Computed values

A surface Al atom (bonded to 3 O, and to Cl of the adsorbate; 0.5 Å above the adsorbate-free surface's top heavy atom) beside reacted SiMeCl3 (split into CH3Cl2Si (on Al and O) and Cl (on Al)) on clean α-Al2O3(0001) (adsorbed at a surface density of 0.73 × 10¹⁴ per cm²) was studied in r²SCAN+rVV10 (remark: other products may be lower), where its smallest bond length d(Al–O) equals 1.74 Å, its distance from Al to its farthest bonded O neighbor equals 1.77 Å and its bond length between surface Al and adsorbate Cl equals 2.14 Å.